Computed values

CsHgSbTe3 (Cc)
functional: hybrid DFT (HSE06)
calculated band gap: 0.76 eV